## Ba₂Fe₂O₉SnSr (space group P3̄m1)
rMS-RPBEl results
remark: doubtful: it includes the strain energy of another functional's geometry
mixing enthalpy with respect to P3̄m1 Sr₃Fe₂SnO₉ and P3̄m1 Ba₃Fe₂SnO₉: 0.664 meV/atom

## BaFe₂O₉SnSr₂ (space group P3̄m1)
rMS-RPBEl results
remark: doubtful: it includes the strain energy of another functional's geometry
mixing enthalpy with respect to P3̄m1 Sr₃Fe₂SnO₉ and P3̄m1 Ba₃Fe₂SnO₉: 4.598 meV/atom